Calculated properties

Compound, Space group, Case, Theory, Remark, Result
AgRb2Br3, "Pnma, No. 62", "Pb incorporated on the Ag sublattice, 1 out of 8", r²SCAN, -, substitution energy 1.0 eV
tin arsenide (SnAs), "R3m, No. 160", "two-dimensional crystal, 3-layer", r2SCAN+D3(BJ), doubtful, electron affinity 4.4 eV
MoNbTi2C4, "R-3m, No. 166", "(11-20) slab, 6.1 Å thick", r²SCAN, -, surface energy 3.3 J/m²
La5P4S, "I4/mmm, No. 139", -, r2SCAN-L, -, density of states within about 0.2 eV of the Fermi level 0.229 states/eV per atom
MoTiSi, "Pnma, No. 62", "neutral Mo on the Ti site, 24-site supercell, all Δμ = 0 relative to the elemental phases", SevenNet-0 (machine-learned potential), -, formation energy 1.0 eV
Ta5Mo2, -, "(001) film, about 14 Å thick ({310} on the underlying cubic axes), with Hf for the outermost Ta", r²SCAN, -, work function 3.4 eV
Li2FrAs, "Pmmn, No. 59", "(0 1 0) slab, 17.6 Å thick", HISS, -, theoretical band gap 1.2 eV
PbO2, Pnma, "Ir substituting for Pb, 1 in 8", r2SCAN+SOC, -, density of states within about 0.4 eV of the Fermi level 0.092 states/eV per atom